DFT results

crystal  symmetry  case  functional  remark  result
Pd3Tl2Se2  R-3m  -  PET-OMAD-S (machine-learned potential)  -  c$_{44}$ 22.18 GPa; isotropic Poisson ratio (VRH) 0.355; longitudinal sound velocity v$_l$ (polycrystalline) 2.920 km/s; S-wave velocity of the polycrystalline material 1.385 km/s; Θ$_D$ (elastic) 170.3 K
hexagonal ScCuGe (10$\bar{1}$0)  P$\bar{6}$2m  22.3 Å slab  HSE06  doubtful: it includes the strain energy of another functional's geometry  surface energy 1.77 J/m2
cubic CoGaGe (110)  F$\bar{4}$3m  7.9 Å slab  LDA  -  density of electronic states g(E) within roughly 0.2 eV on either side of the Fermi level 0.740 states/eV per atom
rhombohedral ZnAlSbTe (11$\bar{2}$0)  R3m  4.3 Å slab  LDA  -  computed bandgap energy 1.85 eV